Computed values

| Compound | System | Method | Remark | Ga 2p BE shift vs. mean Ga BE of the defect-free film [eV] |
|---|---|---|---|---|
| amorphous Ga2O3 | Ga atom (neighbours O at 1.85, 1.86 and 1.94 Å; H at 1.49 Å; nearest metal Ga at 2.91 Å; 1.49 Å from the defect) at interstitial H (charge -1; as H on metal; nearest metals Ga at 1.5 Å, Ga at 2.5 Å, Ga at 2.8 Å, Ga at 3.2 Å and Ga at 3.4 Å) | HSE06 ΔSCF on r2SCAN geometries | not checked against measurements; a learned potential made the glass; usually not the lowest form at this charge; without the cell's charged background, about 0.2 eV higher per unit of positive charge | -0.48 |